First-principles data

rev-vdW-DF2 gives the band of the torsion of CH3 bonded to N (mixed with the skeletal bend at Hf bonded to three N and two O; rock of CH3 bonded to N; 2 modes per cell) at the reacting site after the step B-O-H* + Hf(NMe2)4 → B-O-Hf(NMe2)3* + HNMe2 (earlier: BCl3 binds at O-H and loses Cl as HCl, then H2O replaces the grafted group's Cl with OH, releasing HCl (twice)) on low-cristobalite SiO2(101) (single-silanol coverage: 4.9 nm⁻²) (A_cell = 1.6 nm²) (remark: such values missed their lab check in r2SCAN+rVV10; the product may have lower forms; less sure, as it couples to atoms that were held) an intensity-weighted mean harmonic frequency of 320 cm^-1.